PBEsol run on orthorhombic ordered SrS0.25Se0.75 [Cmmm, orthorhombic], using the Ba4SSe3 cell parameters finished: bulk modulus = 21 GPa
MACE-MPA-0 (machine-learned potential) run on rhombohedral Nb2CoAl3 intermetallic [R-3m, rhombohedral] finished: bulk modulus = 156 GPa